Calculated properties

formula, symmetry, system, theory, net spin moment [Bohr magnetons per atom]
Cu₃Co, "R3̄m, #166", using the CoPt₃ cell parameters, GGA-PBEsol, 0.45
CoFe₂Mn, "R3̄m, #166", -, optB88-vdW, 2.35
L10 AlMn, -, "(110) biaxial strain, ε = -2.4%", GGA-PBEsol, 1.10
Hf₂MoS₆, "R3̄, #148", -, rVV10+SOC, 0.22